When a neutral B vacancy defect in a sheet of Al2BN3 (24-atom cell) is calculated with GGA-PBEsol, the vertical distance between the top and bottom atoms is 0.954 angstrom, the average outward movement of the atoms coordinating the defect site is 0.066 angstrom and the largest displacement magnitude among host-lattice atoms is 0.678 angstrom.
We ran GGA-PBEsol on a neutral Si-on-Pb antisite (next to 1 Si) in a sheet of Pb3SiC2 (24-atom cell) and found that its vertical distance between the top and bottom atoms is 8.928 angstrom, its average outward movement of the atoms coordinating the defect site is -0.012 angstrom and its largest displacement magnitude among host-lattice atoms is 0.437 angstrom.